Compound	Space group	System	Functional	Remark	Result
ruthenium atom in place of aluminum at the Σ5 [001](310) symmetric tilt grain boundary in L12 Al$_3$Sc	-	most stable site, one solute atom per 1.06 nm²	DFT (r2SCAN)	-	d$_{min}$(Ru-Al) at the Ru solute 2.45 Å; d$_{min}$(Ru-Sc) at the Ru solute 3.21 Å; ruthenium solute atomic volume from Voronoi analysis 15.2 Å³
iodine-modified NiSi(010) (initially bare, 3.5 adsorbed I/nm², Pnma indexing with b as the smallest lattice constant)	-	reaction I(g) → I(surface), 1.13 nm² cell	rev-vdW-DF2//r2SCAN+rVV10	not checked against measurements; a rebuilt layer, which a real surface needn't reach; the starting surface has a lower form	average ΔE of reaction over the coverage range from zero to the present coverage -2.66 eV
Mo at the coincidence boundary between Ru (0001) and trigonal α-quartz SiO$_2$ (0001) terminated by O	-	one solute atom per 0.82 nm², matched at 13:4 surface cells, rotated by 13.9°, SiO2 strained by -0.9% and -0.9%	DFT (r2SCAN)	not checked against measurements; an idealized interface, with no sites tried inside the SiO2	solute binding energy at the most stable site relative to a substitutional site in bulk Ru, negative if bound -1.19 eV
diamond cubic Si	Fd$\bar{3}$m	Au$_{Si}$–N$_{Si}$ pair, charge 0, spin 1, about C3v symmetry, nucleus: Si with 4 Si at 2.34 to 2.36 Å, 3.84 Å from the atom with the most spin, mean of 6 alike	PBEsol on HSE06 geometries	the ground state is unsure	site spin magnetisation (Voronoi-cell integration) 0.045 electrons
dehydrated a-SiO$_2$ (strained, exposed Si sites, 1.4 free OH nm⁻²)	-	N atom (bonded to 2 H and C, and to Si of the surface) of intact adsorbed BuNH2, coverage 0.69 per nm²	r2SCAN+rVV10	one small patch, and a learned potential made the glass; the surface is metastable, as it has a lower form	interatomic distance between bonded N and H atoms 1.02 Å; interatomic distance between bonded N and C atoms 1.50 Å; N–Si bond length to the surface 1.89 Å; height along the surface normal, measured from the adsorbate-free slab's topmost heavy atom 0.2 Å
Ge(100)-(2×1), with one OH and one H on each dimer, and every OH on the same side of the row	-	reaction O-H* + SiH2(NEt2)2 → O-SiH2(NEt2)* + HNEt2 (first ligand exchange), 1.28 nm² cell	r2SCAN+rVV10	not checked against measurements	energy of adsorption before reaction, with negative values for bound states -0.87 eV; reaction energy after desorption of the gaseous product, relative to the separated reactants -0.90 eV; reaction energy for the lowest-energy site found, between separated reactants and separated products -1.05 eV; reaction energy from separated reactants to adsorbed products, before desorption -1.32 eV; product desorption energy 0.42 eV
Ru	P6$_3$/mmc	vacancy-trapped fluorine, vacancies in equilibrium, under 1 bar each of HF and H2, if no compound forms	r2SCAN+rVV10 on rescaled r2SCAN geometries	not checked against measurements	log₁₀ solubility of F (F/host atomic ratio) at 100 °C -64.5; log₁₀ solubility of F (F/host atomic ratio) at 400 °C -37.5; log₁₀ solubility of F (F/host atomic ratio) at 800 °C -25.0
interstitial O at the coincidence interface of Si-terminated CoSi2(111) with N-terminated wurtzite AlN(000-1)	-	most stable interstitial site, one solute atom per 1.10 nm², matched at 9:13 surface cells, rotated by 13.9°, AlN strained by 0.7% and 0.7%	DFT (r2SCAN)	not checked against measurements; an idealized interface, with no sites tried inside the AlN; a lower, rearranged form isn't counted; may not be fully relaxed	ΔE$_{seg}$ (bulk interstitial reference in CoSi$_2$, negative = segregation favored) -2.17 eV
non-crystalline Al$_2$O$_3$ with 7.2 surface OH groups per square nanometer	-	reaction AsH3 → AsH2* + H* (with the H going to the surface's O), 1.11 nm² cell	r2SCAN+rVV10	not checked against measurements; one patch of a glass that a learned potential made; the slab has a lower form	E(adsorbed products) − E(separated reactants), with the surface annealed -0.05 eV
ZrNiGa	P$\bar{6}$2m	r2SCAN structure	DFT (PBEsol)	-	average Fermi velocity 3.73 ×10⁵ m/s
TiSi	Pnma	free-standing 0.56 nm diameter [010] nanowire, 6 atoms per repeat, as Ti3Si3	PBEsol on rescaled r2SCAN geometries	this method missed its lab check on elements' work functions	workfunction ϕ 4.00 eV
the aqueous cleavage of the Ge-H bond of GeF3-H by F⁻	-	3 further explicit waters, etchant at 1 mol/L, associative path	ωB97M-V/SMD//B3LYP-D4	this method missed its lab check	Gibbs free energy of the reactant complex relative to the separated reactants at 25 °C 32.9 kJ mol⁻¹; Gibbs free energy of the intermediate (adduct) relative to the separated reactants at 25 °C -16.1 kJ mol⁻¹; Gibbs energy of the second transition state relative to the separated reactants (Ge-F forms, Ge-H breaks and 3 H transfers, 25 °C) 70.8 kJ/mol; Gibbs energy ΔG of the post-reactive complex relative to the reactants at infinite separation (25 °C) -58.0 kJ mol⁻¹
gaseous Si(CH3)3(OC(CF3)(CHC(CF3)(O)))	-	10 Pa in 100 Pa of N2	unimolecular rate theory on ωB97M-V//PBE0-D3(BJ)	this method missed its lab check on main-group rates; faster routes may be missing	decadic logarithm of the maximum total rate coefficient for single-step unimolecular decomposition in s⁻¹ at 100 °C -4.0; decadic logarithm of the maximum total rate coefficient for single-step unimolecular decomposition in s⁻¹ at 200 °C 0.6; decadic logarithm of the maximum total rate coefficient for single-step unimolecular decomposition in s⁻¹ at 300 °C 3.5; decadic logarithm of the maximum total rate coefficient for single-step unimolecular decomposition in s⁻¹ at 400 °C 5.6; temperature where the upper bound to the summed rate of one-step unimolecular decomposition pathways equals 0.01 s⁻¹ 135 °C
near-interface N_O in an a-HfO$_2$/a-InGaZn$_4$O$_7$ stack	-	6.7 Å into the amorphous InGaZn4O7 from interface 1	HISS	one site in one model; a metastable level in HSE06; includes a wider rearrangement of the stack; the same calculation in HSE06 missed its lab check	thermodynamic charge-state transition energy (+1/0) measured from the valence band top of amorphous InGaZn$_4$O$_7$ 2.16 eV
amorphous In-Ga-O with In:Ga = 1:1	-	O atom (neighbours Ga at 1.81 Å (which has 4 O), Ga at 1.89 Å (5 O), In at 2.16 Å (6 O)), defect-free, quenched sample 3, 1 eV broadening, energy scale calibrated to ZnO's measured peak	r2SCAN with half a core hole	such values missed their lab check; a learned potential made the glass	rising-edge energy at 0.25 Mb in the O K-edge absorption spectrum 532.82 eV; O K-edge XAS intensity-weighted average energy (IWAE, 528–548 eV) 539.07 eV; photon energy of the 1st of 2 absorption maxima at the oxygen K edge 535.7 eV; energy of the 2nd of 2 peaks in the O K-edge XANES 539.6 eV
slab model of the orthorhombic Pca21 HfO$_2$ (001) surface (free-standing, 3 cation layers)	-	polar axis c, with 2 H2O taken up on each face and 1 × (H⁺ taken off on the positive face and H⁺ added on the negative face) per 26 Å² cell	r2SCAN+rVV10	not checked against measurements	mean bond length in cation plane 1 from the P+ surface 2.128 Å; mean bond length in cation plane 2 from the P+ surface 2.133 Å; mean bond length in cation plane 3 from the P+ surface 2.128 Å